* BiAlO₃ [Pcca, no. 54], (001) surface plane, 9.8 Å thick layer: r2SCAN+D4 surface energy γ 1.83 J m-2
* ordered RuGe₀.₅Si₀.₅ [P2₁, no. 4], (001) surface plane, 4.8 Å thick layer: DFT (PBEsol) surface energy γ 2.32 J m-2
* ZrNi₂Cu [I4/mmm, no. 139], (100) surface plane, 3.8 Å thick layer: BEEF-vdW (remark: doubtful: it includes the strain energy of another functional's geometry) surface energy γ 1.90 J m-2
* YSc₂Al [P4mm, no. 99], (110) surface plane, 4.7 Å thick layer: HSEsol (remark: doubtful: it includes the strain energy of another functional's geometry) surface energy γ 1.15 J m-2